DFT results

LaCp3 adsorbed on bare Cu(111) (molecular adsorbate, areal density 1.14 nm⁻²) was studied in r2SCAN+rVV10 in VASP (remark: this method missed its lab check; at best metastable, as a reacted form is lower in r2SCAN+rVV10), where its adsorption energy (negative if bound) equals -1.31 eV.